{"formula": "amorphous phase of In-Ga-Zn-O with 2:1:2 cation stoichiometry", "case": "O atom (bonded to 1 In, 1 Ga and 2 Zn at 1.85 to 2.23 Å), defect-free, quenched sample 6", "xc": "HSE06 on r2SCAN geometries", "remark": "such values missed their lab check; a learned potential made the glass", "NQCC C_Q for ¹⁷O [MHz]": -2.89}
{"formula": "amorphous phase of In-Ga-Zn-O with 2:1:3 cation stoichiometry", "case": "O atom (bonded to 2 In and 2 Zn; 2.46 Å from the defect) at an O vacancy (charge +2; the missing O was bonded to 3 In and 1 Zn; nearest metals In at 2.1 Å, In at 2.4 Å, In at 2.7 Å, Zn at 2.8 Å and Zn at 3.4 Å)", "xc": "HSE06 on r2SCAN geometries", "remark": "such values missed their lab check; a learned potential made the glass; includes a lasting rearrangement of the glass", "NQCC C_Q for ¹⁷O [MHz]": 3.58}